Simulation summary

cubic cesium silicofluoride (Cs<sub>2</sub>SiF<sub>6</sub>) (Fm-3m) by r²SCAN+rVV10 -> minimum splitting between the top two valence bands near the VBM 0.00 eV, splitting between the spin-up and spin-down valence band maxima 0.00 eV, vertical energy spacing from the valence band edge to the next band below 0.00 eV
orthorhombic TiScNaO<sub>4</sub> (Pmc2<sub>1</sub>) by r²SCAN+rVV10 -> minimum splitting between the top two valence bands near the VBM 0.00 eV, minimum eigenvalue of the hole effective-mass tensor 0.93 mₑ, highest hole effective mass in any crystal direction 6.01 mₑ, splitting between the spin-up and spin-down valence band maxima 0.00 eV, vertical energy spacing from the valence band edge to the next band below 0.11 eV
Ho3CoO6 (Cmc21) by r²SCAN+rVV10 -> minimum splitting between the top two valence bands near the VBM 0.00 eV, minimum eigenvalue of the hole effective-mass tensor 15.25 mₑ, splitting between the spin-up and spin-down valence band maxima 0.62 eV, vertical energy spacing from the valence band edge to the next band below 0.01 eV